Computed values

With PBEsol on HSE06 geometries, we obtain for antisite N on the O sublattice complexed with the O vacancy in orthorhombic disilicon dinitride oxide [Cmc21, orthorhombic] (charge +2, spin 1/2, about Cs symmetry, nucleus: N with 2 Si at 1.68 Å, part of the defect and with the most spin) an isotropic hyperfine parameter A_iso of ¹⁴N of 18.4 MHz, a ¹⁴N anisotropic hyperfine constant b (A∥ = a + 2b) of 30.5 MHz, a ¹⁴N nuclear quadrupole coupling constant of 4.23 MHz and an atomic spin population (Voronoi partitioning) of 0.669 electrons.
Calculations on B on Ga's site next to interstitial N in wurtzite GaN [P63mc] (charge +2, spin 1/2, about Cs symmetry, nucleus: N with 1 B at 1.47 Å and 3 Ga at 1.98 to 2.12 Å, 2.41 Å from the atom with the most spin) with DD-PBE0 on HSE06 geometries yield an isotropic hyperfine parameter A_iso of ¹⁴N of 6.34 MHz, a ¹⁴N anisotropic hyperfine constant b (A∥ = a + 2b) of 1.42 MHz, a ¹⁴N nuclear quadrupole coupling constant of -1.20 MHz and an atomic spin population (Voronoi partitioning) of 0.025 electrons.
Calculations on P replacing Si complexed with P replacing Si in beta-trisilicon tetranitride [P63/m, hexagonal] (charge -1, spin 1/2, about C1 symmetry, nucleus: N with 2 Si at 1.73 Å and 1 P at 1.76 Å, 1.76 Å from the atom with the most spin) with DFT-HSE06 (remark: this charge is never the stable one) yield an isotropic hyperfine parameter A_iso of ¹⁴N of 0.93 MHz, a ¹⁴N anisotropic hyperfine constant b (A∥ = a + 2b) of 2.54 MHz, a ¹⁴N nuclear quadrupole coupling constant of -2.89 MHz, an electric field gradient asymmetry parameter of 0.52, an atomic spin population (Voronoi partitioning) of 0.056 electrons and a local s-channel spin population (PAW-sphere projection) of 0.001 electrons.
Calculations on a vacancy of Al next to a vacancy of N in wurtzite AlN [P63mc] (charge +1, spin 1/2, about C1 symmetry, nucleus: N with 3 Al at 1.79 to 1.82 Å, 3.4 Å from the atom with the most spin) with DFT-HSE06 yield an isotropic hyperfine parameter A_iso of ¹⁴N of 4.35 MHz, a ¹⁴N anisotropic hyperfine constant b (A∥ = a + 2b) of 2.56 MHz, an atomic spin population (Voronoi partitioning) of 0.048 electrons, a local s-channel spin population (PAW-sphere projection) of 0.002 electrons and a p-projected spin magnetization within the atom's PAW sphere of 0.034 electrons.